Simulation summary

Within DFT-PBEsol, a neutral Si vacancy (V_Si) (next to 4 Ge, 1 Mo, 1 Si and 4 W) in Ge1 Mo1 Si3 W1 (space group P4/mmm, #123) (48-site supercell) is found to have a density of states within about 0.4 eV of the Fermi level of 0.267 states/eV per atom.
A Mo substitutional on Hf (Mo_Hf) in Hf2 P1 Se2 (space group R-3m, #166) (substitution level 1/14) was studied in vdW-DF3-opt1, where its density of states within about 0.4 eV of the Fermi level equals 0.275 states/eV per atom.
The (110) surface of Ti2TaFe (space group P4/mmm) (6.3 Å film) was studied in DFT (r2SCAN), where its calculated band gap equals 0.00 eV.
A Se substitutional on O (Se_O) in Cs3 O4 Pt1 (space group I4/mmm, #139) (substitution level 1/16) was studied in rev-vdW-DF2 (remark: doubtful: it includes the strain energy of another functional's geometry), where its substitution energy equals 2.13 eV.
Within DFT-PBEsol, Mo1 V1 (space group Fd-3m, #227) is found to have a bulk modulus of 241 GPa.
Hf1 Se8 Ti2 Zr1 (space group C2/m, #12) was studied in r2SCAN+D3(BJ), where its formation energy equals -1.42 eV per atom.
A Sc substitutional on Hf (Sc_Hf) in Ge1 Hf1 Y1 (space group P4/nmm, #129) (substitution level 1/8) was studied in AM05 (remark: doubtful: it includes the strain energy of another functional's geometry), where its substitution energy equals -0.06 eV.
Within hybrid DFT (HSE06), Ag1 S2 Sb1 Se1 (space group Cm, #8) is found to have a calculated band gap of 0.00 eV.